Simulation summary

Task: estimate the rev-vdW-DF2 result for Cl elimination from adsorbed TaCl5 to adsorbed TaCl4 on Al-terminated Al3Ta(110) already carrying 7.2 Cl/nm² (surface cell area 1.4 nm²) (remark: the barrier may be far too high, as the path may not begin at the reactant's lowest pose; the surface itself rearranges; counts from the reactant's rearranged layer; may include a further rebuilding of the surface; DFT didn't follow the whole path).
Answer: dTS(Ta-Cl), breaking bond 3.18 Å, rigid-slab imaginary frequency at the first-order saddle point, given as a positive number 47 cm^-1, Q_ads^TS (Bader, net) -1.03 e and change in forward activation energy on including zero-point energy -0.01 eV

Task: estimate the rev-vdW-DF2 result for Ta(CH3)Cl2* dissociation to Ta(CH3)Cl* + Cl* over ε-TaN(10-11) with N termination.
Answer: dTS(Ta-Cl), breaking bond 3.21 Å, rigid-slab imaginary frequency at the first-order saddle point, given as a positive number 74 cm^-1, Q_ads^TS (Bader, net) -0.11 e and change in forward activation energy on including zero-point energy 0.02 eV

Q: What does rev-vdW-DF2 give for TaCl5* dissociation into TaCl4* and Cl* on Si-terminated TaSi2(10-12) with 17.7 preadsorbed Ta atoms per nm² (surface cell area 1.53 nm²) (remark: the layer has a lower arrangement that the search missed; the surface itself rearranges)?
A: The dTS(Ta-Cl), breaking bond is 3.43 Å, the rigid-slab imaginary frequency at the first-order saddle point, given as a positive number is 59 cm^-1, the Q_ads^TS (Bader, net) is -2.19 e and the change in forward activation energy on including zero-point energy is -0.01 eV.